| Crystal | Space group | System | Functional | Remark | Result | experiment |
|---|---|---|---|---|---|---|
| FeCoNi₂ | P4/mmm | ε_biax = -1% in the (001) plane | PBEsol+DMFT | - | largest lasting magnetic moment of any d shell in the paramagnetic regime 2.346 μB; max. d-shell μ_inst 2.642 μB | - |
| HfTaNi₄Si₄ | Cmmm | at 20 gigapascals | DFT (r2SCAN) | - | DOS within ~0.2 eV of E_F 0.496 states/eV per atom | - |
| BaSrFe₄P₂As₂ | Amm2 | - | r2SCAN-L | - | ΔE_f -0.65 eV/atom | - |
| Ge5Si2C | Cmm2 | - | hybrid DFT (HSE06) | - | lowest optical-branch frequency at the BZ center (negative for an imaginary mode) 95.91 1/cm | - |
| BeO | I4/m | - | DFT (r2SCAN) | without LO-TO splitting | highest phonon wavenumber at q = 0 (without LO–TO splitting) 1065 1/cm | BeO (bromellite, P63mc): highest zone-centre phonon = 1097 cm⁻¹ (Raman) |
| BaB₂PbO₆ | R3̄ | under biaxial strain of +3% in the (101̄0) plane, other dimensions fixed | DFT (r2SCAN) | - | mean nearest-neighbour distance 1.601 angstrom; shortest Ba–neighbor distance in the first coordination shell 2.756 angstrom; longest Ba bond length in the first coordination shell 2.806 angstrom | - |
| RbAg₃Te₂ | P3̄m1 | - | DFT (PBEsol) | without LO-TO splitting | highest phonon wavenumber at q = 0 (without LO–TO splitting) 230 1/cm | - |
| RbNa₂AgO₂ | Pnnm | - | hybrid DFT (HSE06) | - | atomic volume 19.2 Å3/atom | - |
| MnGaP₂O₈ | C2 | - | hybrid DFT (HSE06) | - | average distance from the Mn site to its 4 nearest neighbors 1.859 angstrom | - |
| Y₂ZrP₃ | I4/mmm | under biaxial strain of +1% in the (001) plane, other dimensions fixed | DFT (r2SCAN) | - | lowest optical-branch frequency at the BZ center (negative for an imaginary mode) 105.8 1/cm | - |
| Zr₆NiGa₂ | P6̄2m | - | HSE12s | - | calculated band gap 0.00 eV | - |
| Mg₂AlGa₃O₈ | R3̄m | - | DFT (PBEsol) | without LO-TO splitting | highest phonon wavenumber at q = 0 (without LO–TO splitting) 692 1/cm | - |